Computed values

monoclinic HfO₂, complex formed by F at the O position and Al at the Hf position, charge +1, spin 1/2, on the O site with 3 Hf at a mean 2.08 Å, about C1 symmetry, nucleus: Hf with 6 O at 2.02 to 2.23 Å and 1 F at 2.21 Å, 2.19 Å from the atom with the most spin
functional: HSE
remark: a lower, rearranged state exists; the isotropic part lacks core polarization
principal ¹⁷⁷Hf hyperfine value (smallest in size): -11.5 MHz
principal ¹⁷⁷Hf hyperfine value (middle in size): -13.6 MHz
principal ¹⁷⁷Hf hyperfine value (largest in size): -14.8 MHz